{"formula": "gaseous RuCl2", "case": "name: ruthenium dichloride", "xc": "ωB97X-D3(BJ)", "Hirshfeld atomic charge of Ru [e]": 0.54, "Hirshfeld charge per Cl atom [e]": -0.27, "net Hirshfeld spin population at the Ru site": 3.47, "Hirshfeld spin density on each chlorine atom": 0.27}